Crystal  System  Functional  Remark  Bader charge of Zn in the second atomic layer [e]  Bader charge of Zn in layer 4 [e]  Bader charge of the Zn atom in the sixth atomic layer [e]
H-terminated GaN(000-1)  neutral Zn atom on Ga's site, H on three top atoms in four, 1.05 nm² cell  r²SCAN+rVV10  the polar slab has an unscreened field  1.15  1.13  1.14